First-principles data

formula & space group & system & functional & remark & log₁₀ c$_{v}$ for 50% N trapping at 100 °C (c$_{v}$ in vacancies per host atom) & log₁₀ c$_{v}$ for 50% N trapping at 400 °C (c$_{v}$ in vacancies per host atom) & log₁₀ c$_{v}$ for 50% N trapping at 800 °C (c$_{v}$ in vacancies per host atom) \\
\hline
TiAl (titanium aluminide) & P4/mmm & N at a vacancy trap on the Ti sublattice & PBEsol on rescaled r²SCAN geometries & not checked against measurements; run without spin, though r2SCAN would give the crystal moments; a site further from the vacancy may bind it more & 0.2 & -0.3 & -0.6 \\